Computed values

With PBEsol on HSE06 geometries, we obtain for Pd substituting for Si (Pd(Si)) in 4H-silicon carbide (4H polytype, charge 0, spin 1, on the hexagonal site of Si, about Cs symmetry, nucleus: Si with 4 C at 1.85 to 1.90 Å, 3.11 Å from the atom with the most spin, mean of 2 alike) (remark: the ground state is unsure; the isotropic part lacks core polarization) an isotropic hyperfine interaction with the ²⁹Si nucleus of 4.99 MHz and a silicon-29 dipolar hyperfine coupling constant (A∥ − A_iso)/2 of -0.18 MHz. With DD-r2SCAN, we obtain for Mo substituting for Al (Mo(Al)) in AlN (aluminum nitride) (net magnetization 1 μB (q = +2), 2 μB (q = +1)) an ε(2+/1+) − Ev of 1.95 eV and an Ec − ε(2+/1+) of 4.70 eV. Calculations on the vapor-phase ligand metathesis of SiCl(CH₃)₃ with GeH₄ giving SiHCl(CH₃)₂ and GeH₃CH₃ with transition-state theory with Eckart tunneling on ωB97M-V//ωB97X-D3(BJ) (remark: not checked against measurements) yield a log₁₀ of the second-order rate constant (cm³ molecule⁻¹ s⁻¹) in the infinite-pressure limit at 100 °C of -58.4, a log₁₀ of the second-order rate constant (cm³ molecule⁻¹ s⁻¹) in the infinite-pressure limit at 200 °C of -49.0, a log₁₀ of the second-order rate constant (cm³ molecule⁻¹ s⁻¹) in the infinite-pressure limit at 300 °C of -42.8 and a log₁₀ of the second-order rate constant (cm³ molecule⁻¹ s⁻¹) in the infinite-pressure limit at 400 °C of -38.5. With r2SCAN on r2SCAN+rVV10 geometries, we obtain for the adsorbed product of the step Hf(NEtMe)4 → Hf(NEtMe)3* + NEtMe* on hydroxyl-free, siloxane-reconstructed α-quartz SiO₂(0001) surface (at a coverage of 0.70/nm²) (remark: the product may have lower forms) an adsorbate-induced VL shift vs. the surface before adsorption of -0.82 eV.